DFT results

BaHg$_{2}$I$_{2}$ (P$\bar{3}$m1), element: Ba / r²SCAN+rVV10, harmonic / frequency of the lowest optical phonon at the zone's centre by r2SCAN with dispersion forces (negative if imaginary): 19 cm⁻¹ / highest phonon at Γ without the LO shift by r2SCAN: 108 cm⁻¹ / lowest phonon among the waves that double the cell (negative if imaginary) by r2SCAN: -18 cm⁻¹ / most imaginary phonon (negative, or 0 if there is none) by r2SCAN: -18 cm⁻¹ / top of the phonon spectrum by r2SCAN: 122 cm⁻¹